{"formula": "TlFr2As", "sg": "#38", "xc": "r2SCAN+rVV10", "volume per atom [A^3/atom]": 44.4}
{"formula": "Ga6PdRuBa2", "sg": "#166", "xc": "r²SCAN", "volume per atom [A^3/atom]": 22.3}
{"formula": "Rb2Mg2BiSb", "sg": "P4mm", "xc": "r2SCAN+rVV10", "volume per atom [A^3/atom]": 34.3}
{"formula": "AlPdRuSc", "sg": "#99", "xc": "r²SCAN", "volume per atom [A^3/atom]": 15.3}